Computed values

We ran r2SCAN on Ti$_2$CAs (P6$_3$/mmc) and found that its imaginary part of the interband dielectric function at 3 eV is 17 and its imaginary part of the interband dielectric function at 5 eV is 12.